{"compound": "wurtzite BeO", "space_group": "P63mc", "system": "vacancy of O next to a vacancy of O, charge -2, atom: O with 3 Be at 1.55 Å, 2.9 Å from the defect", "method": "HSE06 ΔSCF on r2SCAN geometries", "remark": "such values missed their lab check", "ΔEB(O 1s) relative to the perfect crystal [eV]": -2.60}
{"compound": "wurtzite GaN with Be on 25% of the cation sites and Zr on 25% of the cation sites", "system": "stress-free, one quasi-random Ga24Be12Zr12N48 cell", "method": "r2SCAN+rVV10", "remark": "not checked against measurements", "basal-plane static dielectric constant at fixed strain": 12.81, "static dielectric constant along c at fixed strain": 19.20}
{"compound": "hydroxylated (-111) face of monoclinic-phase ZrO₂ bearing 4.5 bridging OH groups per square nanometer", "system": "surface O atom (bonded to Zr, and to Zr of the adsorbate; 0.3 Å above the adsorbate-free surface's top heavy atom) beside the adsorbed product of the step O-H* + (O)2Zr(C5H5)(NMe2)* → (O)3Zr(C5H5)* + HNMe2 (earlier: ZrCp(NMe2)3 binds at O-H and loses NMe2 as HNMe2, then the grafted group loses NMe2 as HNMe2 to another O-H), adsorbed at a surface density of 0.75 × 10¹⁴ per cm²", "method": "r2SCAN ΔSCF on r2SCAN+rVV10 geometries", "remark": "its lab check passed, but had no case like this; the product may have lower forms", "O 1s binding energy (referenced to the vacuum level of the adsorbate-free surface, calibrated to one measured line) [eV]": 534.20, "O 1s relative binding energy (substrate line set to zero) [eV]": -0.46, "initial-state part of BE(O 1s) − BE(substrate O 1s) [eV]": -0.43, "O 1s XPS shift due to final-state effects, measured from the substrate's own peak [eV]": -0.03}
{"compound": "S/CoSi₂(111) (Si-Co-Si trilayer termination) at 3.6 S nm⁻², from the clean surface", "system": "1.10 nm² supercell", "method": "r2SCAN+rVV10", "remark": "a rebuilt layer, which a real surface needn't reach", "WF [eV]": 5.31, "work function change upon surface modification [eV]": -0.02}
{"compound": "wurtzite GaN", "space_group": "P63mc", "system": "Ca on Ga's site next to Si on Ga's site, charge +1, spin 1/2, about C1 symmetry, nucleus: N with 3 Ga at 1.96 to 1.98 Å and 1 Ca at 2.26 Å, with the most spin", "method": "r2SCAN on HSE06 geometries", "remark": "in a test radical the isotropic part was over 25% off the all-electron value", "a_iso(¹⁴N) [MHz]": 43.8, "dipolar hyperfine coupling T of ¹⁴N (A∥ = A_iso + 2T) [MHz]": 30.9}
{"compound": "Dy2O3", "space_group": "Ia-3", "system": "interstitial Pt, with the pure elements as reservoirs", "method": "r2SCAN with HSE06 band edges", "remark": "a lower state may be missing; the guest's 4f shell is frozen; not checked against measurements", "defect formation enthalpy with the Fermi energy at midgap [eV]": 3.78, "most stable charge state with the Fermi level at midgap [e]": 0.00}
{"compound": "W(110), with half a layer of O in threefold hollows (2×1)", "system": "surface W atom (bonded to 2 O and 10 W, and to O of the adsorbate; 1.1 Å below the adsorbate-free surface's top heavy atom; one of 2 alike) beside reacted MoO2Cl2 (split into ClMoO2 (on W) and Cl (on W)), coverage 0.88 per nm²", "method": "r2SCAN+rVV10", "remark": "other products may be lower", "shortest W–O bond length [Å]": 2.03, "maximum bond distance r_max(W–O) [Å]": 2.09, "shortest W–W bond [Å]": 2.70, "longest W-W bond distance [Å]": 3.18, "interatomic distance of the W-O bond (substrate to adsorbate) [Å]": 2.19}
{"compound": "Ge dangling bond back-bonded to three Ge atoms near the GeO₂/Ge(001) interface", "system": "1.5 Å into the Ge from interface 2, total charge -1, reaction: Ge-H + H in a bond of the channel → bare Ge + H2", "method": "HISS + transition-state theory with a kT/h prefactor", "remark": "one path at one site in one model; the bonds that change differ from those named; may include a change elsewhere in the stack; the products have a lower arrangement; not checked against measurements", "log10 of the backward rate constant in s⁻¹, including ZPE correction, at 125 °C": -5.3, "log10 of the backward rate constant in s⁻¹, including ZPE correction, at 400 °C": 2.4}
{"compound": "reaction Ir(EtCp)(cod)* → Ir(cod)* + (EtCp)* on Ir(211) precovered with 1.1 (EtCp) per nm²", "system": "1.82 nm² cell, cod: 1,5-cyclooctadiene", "method": "harmonic transition-state theory on optB88-vdW//rev-vdW-DF2", "remark": "the same calculation in rev-vdW-DF2 missed its lab check on clean surfaces' barriers; the barrier may be far too high, as the path may not begin at the reactant's lowest pose; the layer rearranges into a higher form than its reference, and a lower one may exist; the search may have missed a lower arrangement of the layer; the path may rise further; any barrier to entering the layer is left out; only an estimate, as no saddle converged; may be too fast, as any rise to the separated fragments isn't counted", "log10(reaction probability per collision from the gas) at 300 °C, site blocking by the layer ignored": 0.0}
{"compound": "Fe(CO)₃(tetrahydrofuran) → Fe(CO)₃ + tetrahydrofuran, isolated molecules", "system": "thf: tetrahydrofuran", "method": "r2SCAN-D4//ωB97X-D3(BJ)", "remark": "not checked against measurements", "BDE(0 K) [eV]": 1.14}
{"compound": "cubic MgO", "space_group": "Fm-3m", "system": "magnesium vacancy next to substitutional aluminum on the magnesium site (V_Mg–Al_Mg), charge 0, spin 1/2, about Cs symmetry, nucleus: Al with 6 O at 1.91 to 2.06 Å, part of the defect, 3.58 Å from the atom with the most spin", "method": "HSE06", "remark": "HSE06, which gave the structure, may spread the hole too far; its structure isn't quite that of the measured centre", "²⁷Al CQ [MHz]": -2.10, "electric field gradient asymmetry parameter": 0.36, "spin-up minus spin-down electron count in the atom's Voronoi cell [electrons]": 0.000}
{"compound": "surface dissociation step CH₃C(C)C(C)CH₂* + * → CH₂C(C)C(C)CH₂* + H* on Al/Ru-terminated RuAl(110)", "method": "r2SCAN+rVV10//rev-vdW-DF2", "remark": "the same calculation in rev-vdW-DF2 missed its lab check; the slab's lower magnetic state isn't used", "intrinsic activation energy of the surface step, from the adsorbed reactant [eV]": 0.60}
{"compound": "complex of MoHCl₃ with GeH₃Cl formed when MoCl₄ and GeH₄ exchange ligands in the gas phase", "system": "on the triplet surface", "method": "ωB97M-V//ωB97X-D3(BJ)", "remark": "not checked against measurements", "ΔH(298 K) relative to separated reactants [kJ/mol]": 12.7}
{"compound": "rock-salt AlN with 18.8% of the cations replaced by Be and 6.25% of the N atoms removed for charge neutrality", "system": "zero external stress, random alloy modelled by one Al₃₉Be₉N₄₅ SQS", "method": "r2SCAN", "remark": "not checked against measurements", "a [Å]": 4.029}
{"compound": "α-cristobalite SiO2(101) with 4.9 single silanols per nm²", "system": "reaction Sn-O-H* + SiMe3(NMe2) → Sn-O-SiMe3* + HNMe2 (next cycle's ligand exchange; following O-H* + SnCl4 → O-SnCl3* + HCl and then O-SnCl3* + H2O → O-SnCl2(OH)* + HCl and then O-SnCl2(OH)* + H2O → O-SnCl(OH)2* + HCl and then O-SnCl(OH)2* + H2O → O-Sn(OH)3* + HCl; the grafted Sn is bonded to one O and one OH of the surface), 1.63 nm² cell", "method": "rev-vdW-DF2//r2SCAN+rVV10", "remark": "r2SCAN+rVV10 missed its lab check on barriers; a barrierless path may exist; a higher saddle may lie on the way; the reference surface relaxed to a lower form; the saddle covers only a later part of the step; the starting fragment isn't quite the equation's", "activation barrier from the start of the path [eV]": 0.69, "TS energy relative to isolated reactants [eV]": -0.39}
{"compound": "CaF₂ (111)", "system": "reaction Ca* + 2 F* + 2 C2H6(g) → Ca vacancy + Ca(C2H5)2(g) + 2 HF(g) at a top Ca atom (originally bonded to 7 F), 1.52 nm² supercell", "method": "HSE06-D3(BJ)//r2SCAN+rVV10", "remark": "r2SCAN+rVV10 missed its lab check on which materials etch", "overall reaction energy, normalized per atom removed [eV]": 12.09}